Computed values

With r²SCAN, we obtain for sodium at the Σ5 (310)[001] symmetric tilt grain boundary in bcc molybdenum (substitutional at the most open Mo site, one solute per 0.78 nm²) (remark: this method missed its lab check) a segregation energy relative to a substitutional site in bulk Mo (negative = favorable segregation) of -0.68 eV.